According to r²SCAN, ZnInScSe3 (Cmcm) has an enthalpy of formation of -1.15 eV per atom.
According to SevenNet-0 (machine-learned potential), CaLaNiCu (Amm2) has an enthalpy of formation of -0.23 eV per atom.
At the AM05 level, In2Al3As3Bi2 (Imm2) shows an enthalpy of formation of -0.09 eV per atom.
According to MACE-MPA-0+D3(BJ) (machine-learned potential), MgLi2Sr2O2Se2 (I4/mmm) has an enthalpy of formation of -2.20 eV per atom.
According to HSE06, RbIF (I4/mmm) has an enthalpy of formation of -1.85 eV per atom.
At the vdW-DF2 level, In2Zr2Sc4ON (I4/mmm) shows an enthalpy of formation of -1.20 eV per atom.
At the vdW-DF2 level, Al2ZnGeN4 (I-42m) shows an enthalpy of formation of -1.03 eV per atom.
At the PBEsol level, PbZnCuAgSe4 (I-4) shows an enthalpy of formation of -0.26 eV per atom.